When the reaction O-H* + TiCl4 → O-TiCl3* + HCl at a full inhibitor layer of acetic acid (bound by AcOH + OH* → C2H3O2* + H2O; 3.4 per nm²), less one molecule per cell, on OH-terminated amorphous SiO<sub>2</sub> (4.1 OH nm⁻²) (A = 1.45 nm² per cell) is calculated with HSE06-D3(BJ)//r2SCAN+rVV10 (remark: not checked against measurements; one patch of a glass that a learned potential made; the slab has a lower form), the apparent barrier (transition state vs. separated reactants) is 0.07 eV, the activation energy from the adsorbed state is 0.90 eV, the energy of the adsorbed products relative to the separated reactants is -0.62 eV and the ΔE, separated reactants → separated products is -0.25 eV.